Computed values

Q: What does HSE06 give for Zn2Si2As3P [C2]?
A: The calculated least direct gap is 1.80 eV, the density is 4.38 g/cm³ and the energy above competing phases is 4 meV/atom.